amorphous InGaZnO<sub>4</sub> with a low mass density of 5.24 g cm⁻³, Zn atom (bonded to 4 O and 1 H; to 4 O without the defect; 2.01 Å from the defect) at interstitial H (charge -1; as H on metal; nearest metals In at 1.8 Å, Zn at 2.0 Å, Zn at 2.4 Å, Zn at 2.5 Å and In at 3.2 Å)
functional: LAK on r2SCAN geometries
remark: such values missed their lab check; a learned potential made the glass; usually not the lowest form at this charge
⁶⁷Zn quadrupolar coupling constant C_Q: -27.9 MHz